Computed values

clean Ru(0001) surface, reaction NiCp2 → Ni(C5H5)* + C5H5* (NiCp2 = bis(cyclopentadienyl)nickel) at a full inhibitor layer of (dimethylamino)trimethylsilane (bound by SiMe3(NMe2) → SiC5H14N* + ½ H2; 1.9 per nm²), surface cell area 1.57 nm², p = 10 Pa by transition-state theory on r2SCAN+rVV10 (remark: not checked against measurements; from a constrained structure, not a true saddle; the inhibitors move aside, over an unknown barrier; the top may be a constrained point on the way into the layer; with estimated vibrations) => base-10 logarithm of the Arrhenius A factor for reaction from the adsorbed precursor state in s⁻¹ at 250 °C 12.1, lg(k/s⁻¹) for the reaction starting from the adsorbed state, 250 °C 4.4
amorphous HfO2 with 6.7 OH per nm², (cyclopentadienyl)trimethoxohafnium adsorbed on a full inhibitor layer of (dimethylamino)trimethylsilane (bound by SiMe3(NMe2) + H* → SiC3H9* + C2H7N; 2.5 per nm²), 1.19 nm² cell by transition-state theory on HSE06-D3(BJ)//r2SCAN+rVV10 (remark: not checked against measurements; one patch of a glass that a learned potential made; with estimated vibrations) => Arrhenius Ea for molecular desorption at 250 °C 0.88 eV, 150 °C rate constant for desorption as the intact molecule, as log10(k/s⁻¹) 7.9, 250 °C rate constant for desorption as the intact molecule, as log10(k/s⁻¹) 9.9, 350 °C rate constant for desorption as the intact molecule, as log10(k/s⁻¹) 11.2
TiN (100), bare, reaction [C4H9S]* + Ru(EtCp)(NC4H4) → EtCp* + [C4H9S]Ru(NC4H4) (Ru(EtCp)(NC4H4) = (ethylcyclopentadienyl)(pyrrolyl)ruthenium) at a full inhibitor layer of butanethiol (bound by BuSH → C4H9S* + ½ H2; 5.6 per nm²), less one molecule per cell,, surface cell area 1.78 nm², p = 10 Pa by transition-state theory on r2SCAN+rVV10 (remark: not checked against measurements; from a constrained structure, not a true saddle; its electronic state is in doubt; the final products' energy is unknown; the reference layer relaxed to a lower form; with estimated vibrations) => log10 of the net turnover frequency in s⁻¹ at 150 °C, neglecting competing reactions -49.1, log10 of the net turnover frequency in s⁻¹ at 250 °C, neglecting competing reactions -39.9, log10 of the net turnover frequency in s⁻¹ at 350 °C, neglecting competing reactions -33.6
wurtzite CoO(0001) with 5.7 bridging OH per nm² (a model of cobalt's native oxide), MoO2Cl2 adsorbed on a full inhibitor layer of butanethiol (bound by BuSH + OH* → C4H9S* + H2O; 5.7 per nm²), less one molecule per cell,, 1.40 nm² cell by rev-vdW-DF2//r2SCAN+rVV10 (remark: not checked against measurements; it binds more strongly between the inhibitors; this method nearly closes the oxide's gap) => non-dissociative adsorption energy (negative if bound) -0.47 eV
clean W(110) surface, reaction C4H11Si* → C4H9* + H2Si* at a full inhibitor layer of butylsilane (bound by SiH3(nBu) → SiC4H11* + ½ H2; 4.7 per nm²), simulation cell cross-section 1.48 nm² by transition-state theory on optB88-vdW//r2SCAN+rVV10 (remark: r2SCAN+rVV10 missed its lab check on layers' densities and losses; a higher saddle may lie on the way; the products may lie far above their lowest places; with estimated vibrations) => log10(k_−1/s⁻¹) for the reverse step at 250 °C 9.0
methylated amorphous SiO₂ with 2.8 Si-CH₃/nm² and 1.4 OH/nm² (model of SiOCH), bis(1-dimethylamino-2-propoxo)nickel adsorbed on a full inhibitor layer of (dimethylamino)trimethylsilane (bound by SiMe3(NMe2) + H* → SiC3H9* + C2H7N; 0.7 per nm²), simulation cell cross-section 1.45 nm² by rev-vdW-DF2//r2SCAN+rVV10 (remark: not checked against measurements; one patch of a glass that a learned potential made; the slab may have a lower form) => non-dissociative adsorption energy (negative if bound) -0.79 eV
amorphous MoO3 with 4.1 OH per nm² (a model of molybdenum's native oxide), H2O adsorbed on a full inhibitor layer of bis(dimethylamino)dimethylsilane (bound by SiMe2(NMe2)2 + H* → SiC4H12N* + C2H7N; 2.0 per nm²), 1.46 nm² cell, gas at 10 Pa by transition-state theory on optB88-vdW//r2SCAN+rVV10 (remark: r2SCAN+rVV10 missed its lab check on layers' densities and losses; one patch of a glass that a learned potential made) => base-10 logarithm of the equilibrium fractional coverage of the intact adsorbate at 250 °C, without reactions -4.8
clean Mo(110) surface, reaction Ru(acac)2(CO)2 → C12H13O6Ru* + H* (by C-H scission; Ru(acac)2(CO)2 = bis(acetylacetonato)dicarbonylruthenium), simulation cell cross-section 1.54 nm² by rev-vdW-DF2//r2SCAN+rVV10 (remark: r2SCAN+rVV10 missed its lab check on barriers; a lower path may exist) => ETS relative to the separated reactants -4.42 eV
Co(0001) (clean) vs. a-SiO₂ (4.1 OH nm⁻²), initial uptake of tricarbonyl(1,3-cyclohexadiene)ruthenium with no inhibitor, p_precursor = 10 Pa by transition-state theory on rev-vdW-DF2//r2SCAN+rVV10 (no better than guessing on published processes) (remark: this method missed its lab check on sticking probabilities; first steps on ideal surfaces, not a film's selectivity; one patch of a glass that a learned potential made; the limits are for a further step that takes 1 s or no time; the slab has a lower form; this approach missed its lab check on selectivity; uptake on Co(0001) may be too high; uptake on SiO2 may be too low) => lower bound on the uptake rate on Co(0001) relative to that on SiO₂ at 150 °C, as log10 5.1, lower bound on the uptake rate on Co(0001) relative to that on SiO₂ at 250 °C, as log10 5.2, lower bound on the uptake rate on Co(0001) relative to that on SiO₂ at 350 °C, as log10 5.3, upper estimate of log10 of the uptake rate on Co(0001) relative to SiO₂ at 150 °C 14.5, upper estimate of log10 of the uptake rate on Co(0001) relative to SiO₂ at 250 °C 14.6, upper estimate of log10 of the uptake rate on Co(0001) relative to SiO₂ at 350 °C 12.9
amorphous Al2O3 with 7.2 OH per nm², reaction SiMe2(NMe2)2 → SiMe2(NMe2)* + NMe2* (with one of the surface's OH pulled off it and onto the Si in the product's settled form, so that the unit has no bond to the surface; SiMe2(NMe2)2 = bis(dimethylamino)dimethylsilane), 1.11 nm² cell by rev-vdW-DF2//r2SCAN+rVV10 (remark: r2SCAN+rVV10 missed its lab check on barriers; one patch of a glass that a learned potential made; other bonds change too; the saddle covers only part of the step; the slab has a lower form) => Ea from the adsorbed state 1.74 eV, ETS relative to the separated reactants 0.48 eV
clean Cu(111) surface, reaction Hf(OiPr)4 → Hf(OiPr)3* + OiPr* (Hf(OiPr)4 = tetraisopropoxohafnium) at a full inhibitor layer of acetic acid (bound by AcOH → C2H3O2* + ½ H2; 6.7 per nm²), less one molecule per cell,, simulation cell cross-section 1.48 nm² by rev-vdW-DF2//r2SCAN+rVV10 (remark: not checked against measurements; the inhibitors move aside, over an unknown barrier) => ETS relative to the separated reactants 0.70 eV, Ea from the adsorbed state 1.42 eV, transition-state destabilization by the inhibitor (positive if raised), inhibited minus uninhibited surface at their respective best sites 1.49 eV, reaction energy to the adsorbed products, relative to the separated reactants 0.42 eV
(0001)-oriented β-Si₃N₄ surface functionalized with chlorine at 6.0 atoms/nm² and NH at 6.0 groups/nm², reaction Cl* + MoF6 → F* + MoF5Cl, surface cell area 1.50 nm², p = 10 Pa by transition-state theory on HSE06-D3(BJ)//r2SCAN+rVV10 (remark: r2SCAN+rVV10 missed its lab check on sticking probabilities; with estimated vibrations) => lg(k/s⁻¹) for the reaction starting from the adsorbed state, 250 °C -7.2